Calculated properties

According to r2SCAN, Sc2CoPt3Si4 in P-4m2 has a ⟨V_Bader⟩(Sc) of 11.1 Å^3, a ⟨V_Bader⟩(Co) of 13.0 Å^3, a ⟨V_Bader⟩(Pt) of 24.9 Å^3 and a ⟨V_Bader⟩(Si) of 11.5 Å^3.
According to r2SCAN, GdCoC2 in Amm2 has a reflectivity (450 nm) of 43 %, a reflectivity (550 nm) of 40 %, a reflectivity (633 nm) of 37 % and a reflectivity (650 nm) of 37 %.
At the r2SCAN level, Li2SrAg2Sb2 in R-3m shows an electric field gradient (EFG) Vzz at lithium nuclei of 0.00 ×10²¹ V/m², an electric field gradient (EFG) Vzz at strontium nuclei of 0.12 ×10²¹ V/m², an EFG asymmetry (Sr) of 0.00, a modulus of the strontium nuclear quadrupole coupling e²Qq/h of 0.898 MHz, a highest-frequency Sr NQR line of 0.150 MHz and an electric field gradient (EFG) Vzz at silver nuclei of 13.8 ×10²¹ V/m².
At the r2SCAN level, Zr2V2FeCo in Amm2 shows a zirconium 4d occupation number per atom of 3.2, an occupied Zr 4d band center relative to the Fermi level of -1.75 eV, a vanadium 3d occupation number per atom of 4.0, an occupied V 3d band center relative to the Fermi level of -1.44 eV, an iron 3d occupation number per atom of 6.7 and an occupied Fe 3d band center relative to the Fermi level of -2.61 eV.
At the r²SCAN+rVV10 level, C11H12O5S in P-1 shows a computed E_gap of 3.07 eV.
At the r2SCAN level, LaRuAsF in P4/nmm shows a modulus of the ruthenium nuclear quadrupole coupling e²Qq/h of 19.7 MHz, a highest-frequency Ru NQR line of 5.92 MHz, an electric field gradient (EFG) Vzz at arsenic nuclei of -4.38 ×10²¹ V/m², an EFG asymmetry (As) of 0.00, a modulus of the arsenic nuclear quadrupole coupling e²Qq/h of 32.9 MHz and a highest-frequency As NQR line of 16.5 MHz.
At the r2SCAN level, PdPtSi2 in P21/m shows an ε2 at 3 eV excluding the intraband (Drude) term of 15 and an ε2 at 5 eV excluding the intraband (Drude) term of 10.
According to r²SCAN+rVV10, CaEu2AsCl3 in P4/mmm has a europium 5d occupation number per atom of 1.2, an occupied Eu 5d band center relative to the Fermi level of -4.50 eV, a europium 4f occupation number per atom of 6.9, an occupied Eu 4f band center relative to the Fermi level of -0.34 eV, an arsenic 4s occupation number per atom of 1.5 and an occupied As 4s band center relative to the Fermi level of -10.64 eV.